Formula & Space group & Theory & Remark & Formation energy [eV/atom] \\
\hline
PbCuTi$_2$ & P4/mmm & PET-OMat-S (machine-learned potential) & - & -0.01 \\
In$_4$I$_2$BrCl & Cm & PBEsol & - & -0.59 \\
Al$_3$InAsPSb$_2$ & Cm & PBEsol+SOC & doubtful: it includes the strain energy of another functional's geometry & -0.19 \\
Mn$_3$Ge & Fm$\bar{3}$m & r2SCAN+rVV10 & - & 0.02 \\